Calculated properties

rVV10 gives the (100) surface of NbMo [P4/nmm] (9.0 Å film) (remark: doubtful: it includes the strain energy of another functional's geometry) a surface energy per unit area of 2.73 J m⁻². HSE06 predicts that the (010) surface of Ga2AlAsTe3 [Cm] (6.1 Å film) has an EA of 4.38 eV.